* orthorhombic HfSi3 (#63): r²SCAN formation energy from the elements -0.22 eV atom⁻¹
* cubic Cs2Te (dicesium telluride) (#225), (2 1 1)-oriented surface: r2SCAN+rVV10 γ_surf 0.27 J m⁻²